First-principles data

1. gas-phase reaction ReCp(CO)2(PF3) → ReCp(CO)(PF3) + CO: a collision-limit estimate on ωB97M(2)//PBE0-D3(BJ) (remark: not checked against measurements) log10 of an upper bound on the high-pressure rate constant in s⁻¹ at 200 °C -14.6, log10 of an upper bound on the high-pressure rate constant in s⁻¹ at 300 °C -8.9, log10 of an upper bound on the high-pressure rate constant in s⁻¹ at 400 °C -4.9
2. single Cs atom on freestanding pristine hexagonal bilayer SiO2: r2SCAN+rVV10 (remark: not checked against measurements) cross-layer diffusion barrier starting at the landing site 2.90 eV
3. gas-phase reaction SnMe3(NHtBu) → SnMe3(NH2) + Me2C=CH2: ωB97M-V//PBE0-D3(BJ) (remark: not checked against measurements) 298 K reaction enthalpy 64.3 kJ mol⁻¹, reaction Gibbs energy, Δ_rG, at T = 298 K and p = 1 bar 7 kJ mol⁻¹, reaction Gibbs energy, Δ_rG, at T = 500 K and p = 1 bar -33 kJ mol⁻¹, reaction Gibbs energy, Δ_rG, at T = 700 K and p = 1 bar -73 kJ mol⁻¹
4. the gas-phase reaction Al(EtCp)I2 → AlHI2 + cyclo[C(CHCH3)CHCHCHCH]: transition-state theory on CCSD(T)//PBE0-D3(BJ) with Lindemann falloff (remark: the same calculation in ωB97M-V missed its lab check on main-group rates; a bond opens before this saddle, over an unknown barrier) log₁₀ k_ub (s⁻¹), upper bound at T = 300 °C and p(N2) = 100 Pa -4.2
5. perovskite-phase KTaO3, -2% biaxially strained (001) film, P4mm structure, pseudo-cubic axes a ≤ b, single-domain fixed-strain response at 0 K: LDA (remark: the same calculation in r2SCAN+rVV10 missed its lab check; the cell is polar, so this may be a frozen ferroelectric's response; the soft mode is very sensitive to the pseudopotentials) mean static dielectric constant ε_0 44.5, static dielectric constant perpendicular to the film 36.1, a-axis static dielectric constant 48.7, b-axis static k value 48.7, static k value in the c direction 36.1
6. N on O's site in amorphous In-Zn oxide (In:Zn = 2:1), at an O site originally bonded to In at 2.05 Å, In at 2.11 Å, In at 2.13 Å: HISS (remark: a learned potential made the glass; not checked against measurements, and a related check on crystals missed; one site in one model) (+1/-1) transition level below the conduction band 0.98 eV, (+1/-1) transition level above the valence band 1.85 eV
7. rhombohedral BTO, Cu_i: HSE06 (remark: a lower state may be missing; this method missed its lab check on levels) zero-phonon line for hole capture in charge state +1 2.68 eV, relaxation energy for hole capture in charge state +1 1.43 eV, mean energy of the phonons coupled to hole capture by a centre of charge +1 59 meV, Huang–Rhys factor S (lower bound, hole capture, q = +1) 24.0, classical barrier for nonradiative hole capture in charge state +1 0.27 eV, vertical emission energy for radiative hole capture by the +1 state 1.25 eV
8. the gas-phase reaction Hf(CH3)2Cp2 + Si(OH)(NH2)3 → Hf(OSi(NH2)3)(CH3)2Cp + CpH, second reactant: a molecular model of a silanol on nitride; surface modeled: silicon nitride: transition-state theory with Eckart tunneling on r2SCAN-D4//ωB97X-D3(BJ) (remark: not checked against measurements; part of the path wasn't followed, so the barrier may be higher) log10 k_HPL at 100 °C (k in cm³/molecule/s) -22.6, log10 k_HPL at 200 °C (k in cm³/molecule/s) -21.4, log10 k_HPL at 300 °C (k in cm³/molecule/s) -20.6, log10 k_HPL at 400 °C (k in cm³/molecule/s) -20.0
9. silanol-terminated SiO2(101) in the α-cristobalite structure, α_OH = 4.9 OH/nm² (single silanols only), reaction O-GaMe2* + O3 → O-GaMe(CH2-OOOH)* (oxidant's insertion; following O-H* + GaMe3 → O-GaMe2* + CH4; the grafted Ga is bonded to one O and one OH of the surface), A = 1.63 nm² per surface cell: ωB97M-V//r2SCAN+rVV10 (remark: not checked against measurements) ΔE_rxn from the separated reactants to the product -2.29 eV, reaction energy at the most stable site found, from separated reactants to product -2.44 eV
10. W/N/W sandwich with bcc (110) leads and an N coverage of 7 atoms/nm², bottom-up layer sequence, 0° between close-packed rows: r2SCAN (remark: this method missed its lab check; an idealized interface) work of separation W_sep at the weakest plane 4.25 J/m^2
11. gaseous AlCl(OH), name: chloro(hydroxo)aluminium: B2GP-PLYP-D3(BJ)//ωB97X-D3(BJ) (remark: not checked against measurements) vertical ionization energy 8.50 eV, AIE 7.53 eV, electron affinity at the fixed neutral geometry 1.39 eV, adiabatic electron affinity E_ea 1.86 eV, vertical photodetachment energy of the anion 2.43 eV
12. RhAl (rhodium aluminide) [Pm-3m, cubic], 1/2[1-11](110) slip, biaxially stretched by 2% in the plane: PBEsol on r2SCAN geometries (remark: not checked against measurements) GSFE at full slip (normal relaxation only) 1403 mJ/m²
13. clean Si(001)-2x1, one Sb in the nearest non-bonded like site of the top layer, reaction AsH3(g) → AsH2* + H* (dissociative adsorption) at the two atoms of one dimer (bare Si and bare Si), A = 2.36 nm² per surface cell: transition-state theory on RPBE//r2SCAN+rVV10 (remark: r2SCAN+rVV10 missed its lab check on barriers) log rate (base 10, s⁻¹ per free site) with the gas at 1 Torr as the initial state, at 400 °C 1.0, log rate (base 10, s⁻¹ per free site) with the gas at 1 Torr as the initial state, at 600 °C 1.3, log rate (base 10, s⁻¹ per free site) with the gas at 1 Torr as the initial state, at 800 °C 1.6, log rate (base 10, s⁻¹ per free site) with the gas at 1 Torr as the initial state, at 1000 °C 1.8, log₁₀ of the first-order rate constant for reaction from the adsorbed state, in s⁻¹, at 400 °C 9.4, log₁₀ of the first-order rate constant for reaction from the adsorbed state, in s⁻¹, at 600 °C 10.2
14. CdF2(111) facet, reaction Cd* + F* + SiCl4(g) → CdCl* + SiFCl3(g) at a top Cd atom (originally bonded to 7 F), surface area of 1.50 nm² per cell: RPBE//r2SCAN+rVV10 (remark: not checked against measurements) ΔE_uptake of the ligand -0.98 eV
15. wurtzite Al0.67Sc0.33N with Mg on 8.33% of the cation sites and Si on 8.33% of the cation sites, stress-free, one quasi-random Al24Sc16Si4Mg4N48 cell, single domain: r2SCAN+rVV10 (remark: this method missed its lab check) piezoelectric modulus d33 26.8 pm/V, piezoelectric modulus d31 -9.5 pm/V, piezoelectric modulus d15 -2.6 pm/V, clamped-film piezoelectric coefficient d33,f along c 13.76 pm/V
16. NH2/NH-terminated amorphous Si3N4 (4.3 NH2/nm², 4.3 NH/nm²), reaction NH2* + PhSH → SPh* + NH3 (PhSH = benzenethiol), A = 1.16 nm² per cell: r2SCAN+rVV10 (remark: this method missed its lab check on barriers; a lower path may exist; its edge-sharing tetrahedra may be unusually reactive; one patch of a glass that a learned potential made; the slab has a lower form) E_TS − E_IS, with the adsorbed state as initial state (IS) 0.97 eV, saddle-point energy relative to the isolated reactants 0.15 eV
17. TiSi2 (titanium disilicide) [Fddd, orthorhombic], tin diffusion via vacancies, replacing silicon, with a silicon-site vacancy as its partner, axes labelled in order of increasing length a, b, c: PBEsol on r2SCAN geometries (remark: not checked against measurements) binding energy of the solute–vacancy pair (positive values mean binding) 0.40 eV
18. the reaction Al(CH3)ClI* → AlClI* + CH3* on Al-terminated θ-CuAl2(001): RPBE//rev-vdW-DF2 activation energy (E_a) relative to the adsorbed reactant state 0.90 eV, E_a,app (from the gas-phase reactant) -0.15 eV
19. reaction Ti(CH3CH(CH3)O)4* → Ti(CH3CH(CH3)O)3(CH3C(CH3)O)* + H* on Al-terminated Al3Ti(110) precovered with 5.9 CH3 per nm², in-plane cell area 1.87 nm²: RPBE//rev-vdW-DF2 (remark: the barrier may be too low, as DFT didn't follow the whole path; it binds differently on the clean surface) ΔE_a,app (covered − clean), with gas-phase reference states 4.88 eV
20. Ti diffusion in bulk bcc Mo: PBEsol (remark: the same calculation in r2SCAN missed its lab check) overall diffusion activation energy (migration plus any defect formation) 4.38 eV
21. Ni2Ga3 [P-3m1, trigonal], r²SCAN geometry: r2SCAN + SOC Fermi velocity averaged over the Fermi surface 8.29 ×10⁵ m/s
22. SiBr4 on clean NiAl(110), undissociated, 1.08 molecules/nm²: r2SCAN+rVV10 (remark: at best metastable, as a reacted form is lower in r2SCAN+rVV10) E_def(surface) 0.00 eV, deformation energy of the adsorbate 0.00 eV, interaction energy between the deformed adsorbate and the deformed surface -0.47 eV, nonlocal dispersion contribution to the adsorption energy -0.35 eV, ΔE_ZPE on adsorption 0.00 eV, highest-frequency harmonic mode of the adsorbate 491 1/cm
23. In-Zn-O in the amorphous phase (In:Zn at. ratio 1:5), O atom (bonded to 2 In and 2 Zn at 2.02 to 2.26 Å), pristine, quenched model 2: r2SCAN with semicore states (remark: such values missed their lab check; a learned potential made the glass) nuclear quadrupole coupling constant C_Q of ¹⁷O 3.18 MHz
24. oxygen vacancy near the a-HfO2/a-InGaZnO4 interface, 6.3 Å into the amorphous InGaZnO4 from interface 1, total charge +1, reaction: H in the O vacancy → the vacancy + H on a nearby anion: HSE06 + transition-state theory with a kT/h prefactor (remark: one path at one site in one model; not checked against measurements) lg(k_f/s⁻¹), ZPE-corrected, at 125 °C -3.2, lg(k_f/s⁻¹), ZPE-corrected, at 400 °C 3.6, log10 of the backward rate constant in s⁻¹, including ZPE correction, at 125 °C -7.5, log10 of the backward rate constant in s⁻¹, including ZPE correction, at 400 °C 1.0
25. reaction Ru(C6H6)(tmm)* + O* → Ru(tmm)* + cyclo[CH(O)CHCHCHCHCH]* on Ru(0001), tmm: trimethylenemethane: r2SCAN+rVV10//rev-vdW-DF2 (remark: this method puts whole depositions too far uphill) ΔE_r (each adsorbed species calculated separately) -1.67 eV
26. a-InGaZnO (In:Ga:Zn = 5:1:6), O atom (neighbours Ga at 1.84 Å (which has 4 O), Zn at 1.95 Å (3 O), In at 2.10 Å (5 O); 2.49 Å from the defect) at an O vacancy holding two H (charge +1; as two H on metals; the missing O was bonded to 4 Zn; nearest metals Zn at 1.8 Å, Zn at 1.9 Å, Zn at 1.9 Å, Zn at 2.1 Å and Ga at 3.5 Å): LAK on r2SCAN geometries (remark: a learned potential made the glass; the structure isn't a minimum in HSE06; this form is never the stable one in HSE06) isotropic hyperfine interaction constant of the ¹⁷O nucleus -14.5 MHz, smallest-magnitude principal component of the oxygen-17 hyperfine interaction -8.6 MHz, intermediate-magnitude principal value of the ¹⁷O hyperfine tensor -8.7 MHz, ¹⁷O HFC tensor principal value of greatest magnitude -26.1 MHz
27. pair of neutral Zr and Cs atoms in vacuum, lowest-energy state found, zero impact parameter, as a function of c.m. collision energy: scalar-relativistic r2SCAN (remark: not checked against measurements; r2SCAN's free Zr atom has a configuration that isn't the lowest in CCSD(T)) distance of closest approach at 1 eV 2.390 angstrom, distance of closest approach at 3 eV 2.174 angstrom, distance of closest approach at 10 eV 1.892 angstrom, distance of closest approach at 30 eV 1.605 angstrom, distance of closest approach at 100 eV 1.276 angstrom
28. atomic H adsorbed on fluorinated monoclinic HfO2(-111), with 18.3 F per nm², θ = 0.76 nm⁻²: rev-vdW-DF2//r2SCAN+rVV10 (remark: not checked against measurements; the surface is metastable, as it has a lower form; a bond of the surface opens) adsorption energy (negative if bound) -0.84 eV, energy of adsorption from half an isolated H2 molecule 1.59 eV
29. an O vacancy with added H near the interface of amorphous HfO2 on amorphous InGaZn4O7, 0.9 Å into the amorphous InGaZn4O7 from interface 2: r2SCAN (remark: one site in one model; one charge is only metastable; the glass itself may hold the carrier; the passivant doesn't stay bonded at the defect; a nearby site is lower; a lower state of another sort isn't counted; includes a wider rearrangement of the stack; the same calculation in HSE06 missed its lab check) defect level (+2/+1) above E_V of a-InGaZn4O7 1.84 eV
30. the gas-phase oxidative addition Rh(C2H4)(acac) + Si2H6 → Rh(C2H4)(SiH3)2(acac), acac: acetylacetonate: transition-state theory with Eckart tunneling on ωB97M-V//ωB97X-D3(BJ) (remark: this method missed its lab check on rates; in ωB97M-V at 300 °C it's limited by collisions, so only an upper bound; overstated, as the saddle lies below the reactants; may be far slower at low pressure) log10 of the per-collision reaction probability at 100 °C in the high-pressure limit 0.0, log10 of the per-collision reaction probability at 200 °C in the high-pressure limit 0.0, log10 of the per-collision reaction probability at 300 °C in the high-pressure limit 0.0, log10 of the per-collision reaction probability at 400 °C in the high-pressure limit 0.0
31. In-doped anatase TiO2 with 1 In on the Ti sublattice and 1 Li at interstitial sites per 8 f.u., lowest-energy arrangement identified, unstressed, Cm, a ≤ b in the ideal anatase setting: PBEsol on r2SCAN+rVV10 geometries (remark: not checked against measurements) site-averaged aa component of the O Born effective charge tensor -3.02 e, average Born effective charge of O along the b axis -3.03 e, mean Z*_cc(O) -2.72 e, site-averaged aa component of the Li Born effective charge tensor 0.92 e, average Born effective charge of Li along the b axis 0.86 e, mean Z*_cc(Li) 0.97 e
32. amorphous Nb2O5 network, one Ar atom, saddle-point configuration at one amorphous cell's Nb7O7 ring bottleneck, nearest atom 1.86 Å from the center in the gas-free matrix, minimum penetrant–matrix distance Ar–O 2.46 Å: r2SCAN+rVV10 (remark: a learned potential made the glass; bonds of the glass change) Bader effective charge of argon -0.01 e, maximum atomic displacement of the glass 0.84 angstrom, ΔE_strain of the amorphous host 1.32 eV